Computed values

PBE+D3(BJ) run on VHfS₄ [C2/m, no. 12] finished: energy of formation = -1.3 eV/atom
MACE-MPA-0 (machine-learned potential) run on GaAlSc₂Mg₂O₈ [Pm, no. 6] finished: energy of formation = -3.0 eV/atom
MACE-MPA-0 (machine-learned potential) run on FeMg₂SrH₈ [P3̄m1, no. 164] finished: energy of formation = -0.4 eV/atom
PET-OMat-S+D3(BJ) (machine-learned potential) run on Ga₅InSe₆ [Cm, no. 8], two-dimensional crystal, 1 layer finished: energy of formation = -0.5 eV/atom
RPBE run on LiTaO3 [R-3c] (remark: doubtful: it includes the strain energy of another functional's geometry) finished: energy of formation = -2.6 eV/atom; vs lab value: LiTaO3 (hexagonal, R3c): formation enthalpy = -1419.2 kJ/mol (298 K)
PET-MAD-S 1.6 (machine-learned potential) run on CaBa₃F₄Cl₄ [I4mm, no. 107] finished: energy of formation = -3.6 eV/atom
r2SCAN meta-GGA run on defect chalcopyrite Ga₂CdSe₄ [I4̄, no. 82] (remark: doubtful: it includes the strain energy of another functional's geometry) finished: energy of formation = -0.7 eV/atom
DFT (PBE) run on Ta2NbC3 [I4/mmm] finished: energy of formation = -0.6 eV/atom
DFT (PBEsol) run on Ga₂NAs [R3m, no. 160] finished: energy of formation = -0.1 eV/atom
DFT (PBE) run on WMoO6 [Pm] (remark: doubtful: it includes the strain energy of another functional's geometry) finished: energy of formation = -2.0 eV/atom
PET-MAD-S 1.6 (machine-learned potential) run on ordered Sn₀.₃₇₅Ge₀.₆₂₅ [P4̄3m, no. 215] finished: energy of formation = 0.0 eV/atom
PBE+D4 run on rock-salt BaO [Fm3̄m, no. 225] (remark: doubtful: it includes the strain energy of another functional's geometry) finished: energy of formation = -2.6 eV/atom; vs lab value: formation enthalpy = -553.5 kJ/mol (NaCl type, 298 K)
PET-OMat-S (machine-learned potential) run on Ga3AlN4 [P3m1] finished: energy of formation = -0.8 eV/atom
DFT (PBE) run on Zr₂Hf₄C₅N [Pm, no. 6] (remark: doubtful: it includes the strain energy of another functional's geometry) finished: energy of formation = -1.1 eV/atom
DFT (PBE) run on Pb₃SnGe₄ [I4̄2m, no. 121] (remark: doubtful: it includes the strain energy of another functional's geometry) finished: energy of formation = 0.2 eV/atom
PBE+D3(BJ) run on SnCdTe₃ [R3m, no. 160] (remark: doubtful: it includes the strain energy of another functional's geometry) finished: energy of formation = -0.2 eV/atom
PBE+D3(BJ) run on Ga₂In₅AlTe₃Se₅ [Pm, no. 6] finished: energy of formation = -0.4 eV/atom
r2SCAN+D4 run on InGaAl2O6 [Cm] (remark: doubtful: it includes the strain energy of another functional's geometry) finished: energy of formation = -2.6 eV/atom
PET-OMat-S (machine-learned potential) run on ZnMg₃Ge₂Si₂N₈ [P1, no. 1] finished: energy of formation = -0.8 eV/atom
PET-OMat-S (machine-learned potential) run on SnCdPbSe₃ [Cm, no. 8] finished: energy of formation = -0.5 eV/atom
MACE-MPA-0 (machine-learned potential) run on TaLi₄KO₅ [P1̄, no. 2] finished: energy of formation = -2.4 eV/atom
PET-MAD-S 1.6 (machine-learned potential) run on Mo₂TiSi₆ [C222, no. 21] finished: energy of formation = -0.5 eV/atom
SevenNet-l3i5 (machine-learned potential) run on ZnMg₅O₆ [C2/m, no. 12] finished: energy of formation = -2.5 eV/atom
DFT-LDA run on BiSbTe₂Se [R3m, no. 160] finished: energy of formation = -0.2 eV/atom
DFT (PBE) run on Sc₅YN₆ [C2/m, no. 12] finished: energy of formation = -1.9 eV/atom
r2SCAN+rVV10 run on TiNi₂Zn₂SiO₈ [Imm2, no. 44] finished: energy of formation = -2.2 eV/atom
DFT (PBEsol) run on NiHfSi₂ [Pmn2₁, no. 31] finished: energy of formation = -0.7 eV/atom
r2SCAN meta-GGA run on TiSrTe₃ [P6₃/mmc, no. 194] finished: energy of formation = -1.1 eV/atom
AM05 run on ordered CaSi₀.₂₅Ge₁.₇₅ [R3m, no. 160] (remark: doubtful: it includes the strain energy of another functional's geometry) finished: energy of formation = -0.5 eV/atom
r2SCAN meta-GGA run on La4Au2CuAgAl12 [I4mm] (remark: doubtful: it includes the strain energy of another functional's geometry) finished: energy of formation = -0.6 eV/atom
rev-vdW-DF2 run on Bi₂MnS₂Te₂ [R3m, no. 160] finished: energy of formation = -0.3 eV/atom
DFT (PBE) run on ordered Si₀.₅Sn₀.₃₇₅Ge₀.₁₂₅ [P4̄3m, no. 215] finished: energy of formation = 0.1 eV/atom